First-principles data

HISS run on C₅Mo₂Si₃ (Cm), neutral silicon vacancy (VSi) (site 1 of 2), 30-atom supercell finished: mean density of states in a window of roughly ±0.4 eV centred on E_F = 0.194 states/eV per atom
r2SCAN+rVV10 run on AlNi₂V (P4/mmm), palladium at the nickel position (Pd_Ni), on 1 of 16 sublattice sites finished: mean density of states in a window of roughly ±0.4 eV centred on E_F = 0.849 states/eV per atom
GAM run on Cu₃Mg₂Zn (P6₃/mmc), gold at the zinc position (AuZn), on 1 of 6 sublattice sites finished: mean density of states in a window of roughly ±0.4 eV centred on E_F = 0.346 states/eV per atom
N12 run on La2Ni2Ga (P4/mbm) finished: mean density of states in a window of roughly ±0.4 eV centred on E_F = 0.744 states/eV per atom
vdW-DF2 run on Al₅S₈Zn (I4̄m2), neutral zinc antisite on the sulfur site (ZnS) (next to 3 Al and 1 Zn), 28-atom supercell finished: mean density of states in a window of roughly ±0.4 eV centred on E_F = 0.182 states/eV per atom
HSE run on TiAl5 (C2/m) finished: mean density of states in a window of roughly ±0.4 eV centred on E_F = 0.472 states/eV per atom
TM run on Al₂Ir₃Mn (P4/mmm) finished: mean density of states in a window of roughly ±0.4 eV centred on E_F = 0.377 states/eV per atom, maximum atom-resolved spin moment = 3.614 Bohr magnetons
optPBE-vdW run on Al₆Sc₂Zr (P6/mmm), hafnium at the zirconium position (HfZr), on 1 of 6 sublattice sites finished: mean density of states in a window of roughly ±0.4 eV centred on E_F = 0.386 states/eV per atom
GGA-PBEsol run on Ba₂EuO₆Ta (I4/m), fluorine at the oxygen position (FO) (6-fold site), on 1 of 18 sublattice sites (remark: doubtful: the run may have ended in a false, metastable or unconverged electronic or spin state) finished: mean density of states in a window of roughly ±0.4 eV centred on E_F = 0.760 states/eV per atom, maximum atom-resolved spin moment = 6.194 Bohr magnetons
GGA-PBEsol run on AsGa₄N₃ (Pmn2₁) (remark: doubtful) finished: mean density of states in a window of roughly ±0.4 eV centred on E_F = 0.159 states/eV per atom
r2SCAN+rVV10 run on LaPtCu4 (P-6m2) finished: mean density of states in a window of roughly ±0.4 eV centred on E_F = 0.446 states/eV per atom
r2SCAN-L run on Sr3Ca2Sb3 (P63/mcm), neutral O interstitial, 32-atom cell finished: mean density of states in a window of roughly ±0.4 eV centred on E_F = 0.218 states/eV per atom
AM05 run on TiVNi2Si4 (I4/mmm) finished: mean density of states in a window of roughly ±0.4 eV centred on E_F = 0.646 states/eV per atom
SCAN run on Al₂IrTa (P4/mmm) finished: mean density of states in a window of roughly ±0.4 eV centred on E_F = 0.234 states/eV per atom
DFT-LDA run on D022 Al₃V (remark: doubtful: the average over energy may be far from the value at the Fermi level itself, and can even change the other way) finished: mean density of states in a window of roughly ±0.4 eV centred on E_F = 0.310 states/eV per atom
GFN1-xTB (tight binding) run on InS₆Ti₃ (P3̄m1), chlorine at the sulfur position (ClS) (site 1 of 3), on 1 of 24 sublattice sites finished: mean density of states in a window of roughly ±0.4 eV centred on E_F = 1.719 states/eV per atom
r²SCAN run on Ta5MoCo4 (P4/mmm) finished: mean density of states in a window of roughly ±0.4 eV centred on E_F = 1.079 states/eV per atom
r²SCAN run on Al₃Y₂Zn (Fmmm), neutral zinc vacancy (VZn), 36-atom supercell finished: mean density of states in a window of roughly ±0.4 eV centred on E_F = 0.497 states/eV per atom
r2SCAN+SOC run on CoLaSrY₂ (P2/m), zirconium at the lanthanum position (ZrLa), on 1 of 6 sublattice sites finished: mean density of states in a window of roughly ±0.4 eV centred on E_F = 1.081 states/eV per atom
HSE06+D3(BJ) run on Ta3MoS7Se (R3m), neutral Ta vacancy (site 3 of 3), 36-atom cell finished: mean density of states in a window of roughly ±0.4 eV centred on E_F = 0.447 states/eV per atom
r²SCAN run on Al₂Ti (I4₁/amd), lithium at the titanium position (LiTi), on 1 of 8 sublattice sites finished: mean density of states in a window of roughly ±0.4 eV centred on E_F = 0.407 states/eV per atom
HSE run on Al₄Pt₄Sr₃ (I4̄2m), neutral aluminum antisite on the platinum site (AlPt), 33-atom supercell finished: mean density of states in a window of roughly ±0.4 eV centred on E_F = 0.340 states/eV per atom
HISS run on Pd₂ScY (Fm3̄m), neutral palladium antisite on the yttrium site (PdY), 32-atom supercell finished: mean density of states in a window of roughly ±0.4 eV centred on E_F = 0.485 states/eV per atom
r²SCAN run on Se₃Te₄Y₈Zn (R3̄m), neutral tellurium vacancy (VTe) (site 1 of 2), 32-atom supercell finished: mean density of states in a window of roughly ±0.4 eV centred on E_F = 0.472 states/eV per atom
r2SCAN+D3(BJ)-ATM+SOC run on HfTiAg2 (P4mm), Nb substituting for Hf, 1 in 8 finished: mean density of states in a window of roughly ±0.4 eV centred on E_F = 0.547 states/eV per atom
GGA-PBEsol run on Fe₂MnSi (Fm3̄m), gold at the iron position (AuFe), on 1 of 16 sublattice sites finished: mean density of states in a window of roughly ±0.4 eV centred on E_F = 0.840 states/eV per atom, spin polarization near E_F = 76.72 %, net μ_spin per cell = 27.02 Bohr magnetons, maximum atom-resolved spin moment = 2.552 Bohr magnetons
r²SCAN run on MnRh4AuGa2 (P4/mmm), neutral Mn vacancy, 32-atom cell finished: mean density of states in a window of roughly ±0.4 eV centred on E_F = 0.865 states/eV per atom, spin polarization near E_F = 15.00 %, net μ_spin per cell = 9.815 Bohr magnetons, maximum atom-resolved spin moment = 3.410 Bohr magnetons
HSE run on Ag₃Al₄AuSr₂ (C222), indium at the aluminum position (InAl) (site 2 of 3), on 1 of 12 sublattice sites finished: mean density of states in a window of roughly ±0.4 eV centred on E_F = 0.399 states/eV per atom
DFT-LDA run on Pt₂SSe₂Te (Cm), antimony at the tellurium position (SbTe) (site 2 of 2), 16.7% Sb doping finished: mean density of states in a window of roughly ±0.4 eV centred on E_F = 0.246 states/eV per atom
GGA-PBEsol run on Cr₃Cu₂S₈Sb (R3̄m), silver at the copper position (AgCu), on 1 of 4 sublattice sites finished: mean density of states in a window of roughly ±0.4 eV centred on E_F = 0.379 states/eV per atom, spin polarization near E_F = 53.81 %, net μ_spin per cell = 15.64 Bohr magnetons, maximum atom-resolved spin moment = 2.551 Bohr magnetons
DFT-LDA run on Co6Al5Ge (Cmmm) finished: mean density of states in a window of roughly ±0.4 eV centred on E_F = 0.617 states/eV per atom, spin polarization near E_F = 5.48 %, maximum atom-resolved spin moment = 0.136 Bohr magnetons
DFT-LDA run on Ca2PtPdSn4 (Amm2) finished: mean density of states in a window of roughly ±0.4 eV centred on E_F = 0.356 states/eV per atom